{"compound": "Si vacancy with added 3 H near the interface of pseudomorphic Si0.75Ge0.25 on Si(001)", "system": "3.4 Å from interface 1 on the Si0.75Ge0.25 side", "method": "HSE06", "remark": "one site in one model", "net spin polarization N↑ − N↓ in charge state -1 [Bohr magnetons]": 0.00}
{"compound": "ZB GaN containing 16.7% zinc and 16.7% germanium (cation basis)", "system": "zero stress, one Ga32Zn8Ge8N48 special quasirandom structure (SQS)", "method": "r2SCAN+rVV10", "mean Bader charge on Ga atoms [e]": 1.66, "mean Bader charge on Ge atoms [e]": 2.06, "mean Bader charge on Zn atoms [e]": 1.11, "mean Bader charge on N atoms [e]": -1.63}